Nb6MoMn (I4/mmm), (101) surface, ending in Nb over Nb and Mn by r2SCAN meta-GGA -> work function 3.72 eV
FeW2B2 (P4/mbm), (100) face, top layer half a layer of Fe, then B by r2SCAN meta-GGA -> work function 4.42 eV
ZnB9N (R-3m), (10-11) face, top layer 3 B, then B by r2SCAN meta-GGA -> work function 4.85 eV
Au2SrO4 (I41/a), (121) face, top layer O, then O and Sr by r2SCAN meta-GGA -> work function 5.45 eV
RhMg2 (I4/mmm), (101) face, top layer Mg, then Rh by r2SCAN meta-GGA -> work function 3.20 eV
AlV3 (Pm-3n), (100) face, top layer half a layer of V, then V2Al by r2SCAN meta-GGA -> work function 3.95 eV
Pt3Ni (P4/mmm), (102) face, top layer Pt, then NiPt by r2SCAN meta-GGA -> work function 5.39 eV
gamma-Zn8Au5 (I-43m), (100) face, top layer half a layer of Zn, then Au by r2SCAN meta-GGA -> work function 4.47 eV